Calculated properties

According to LAK on r2SCAN geometries, a Ga atom (bonded to 4 O; 3.58 Å from the defect) at an O vacancy (charge +2; the missing O was bonded to 1 In, 1 Ga and 1 Zn; nearest metals In at 2.6 Å, Zn at 2.7 Å, Zn at 2.8 Å, Ga at 2.9 Å and In at 3.1 Å) in amorphous InGaZnO4 quenched at 270 K/ps (remark: such values missed their lab check; a learned potential made the glass; includes a lasting rearrangement of the glass) has a gallium-71 quadrupolar coupling C_Q of 21.1 MHz.